DFT results

Calculations on W₄Mo₃(112̄0) surface (space group R3m) (11.1 Å film) with DFT (r2SCAN) yield a mean distance to the nearest neighbour of 2.672 Å, a distance between the film's outermost nuclei of 8.799 Å and a shortest distance between two atoms of 2.644 Å.

With DFT (r2SCAN), we obtain for the (110) surface of CaLa2Zn (space group P4mm) (7.7 Å film) a mean distance to the nearest neighbour of 3.170 Å, a distance between the film's outermost nuclei of 5.196 Å and a shortest distance between two atoms of 3.038 Å.

Calculations on a (110)-oriented film of GaSnBi (about 12 Å thick, with Zn for the outermost Ga) with DFT-PBEsol yield a mean distance to the nearest neighbour of 2.958 Å, a height between the outermost atoms of 9.605 Å and a distance from a replaced site to the nearest atom of the rest of the film of 2.854 Å.

With DFT (r2SCAN), we obtain for BaPd₂InGe(100) surface (space group P4/nmm) (9.0 Å film) a mean distance to the nearest neighbour of 2.711 Å, a distance between the film's outermost nuclei of 7.003 Å and a shortest distance between two atoms of 2.446 Å.